Calculated properties

Crystal; Space group; Case; Method; Energy of formation [eV]
Fe2TiO5; C2/c; neutral O vacancy, site 8f at 0.08 0.33 0.45, O-rich; r2SCAN+U; 3.87